Calculated properties

- CaBiSe₂F (P4/nmm, No. 129), interstitial hydrogen atom (Hᵢ): r2SCAN+rVV10, against HSE06's band edges formation energy of interstitial H⁺ with the Fermi level at the valence band maximum 0.39 eV
- orthorhombic ruthenium sesquisilicide, interstitial hydrogen atom (Hᵢ): r2SCAN, against HSE06's band edges formation energy of interstitial H⁺ with the Fermi level at the valence band maximum 0.64 eV
- Sb₂SiTe₄ (R3̄m, No. 166), interstitial hydrogen atom (Hᵢ): r2SCAN+rVV10, against HSE06's band edges formation energy of interstitial H⁺ with the Fermi level at the valence band maximum 1.03 eV